Calculated properties

formula	symmetry	case	functional	theoretical band-gap energy [eV]
C6H18AlCl3N2	Pnma	+1% uniaxial strain along [100]	B1WC	7.31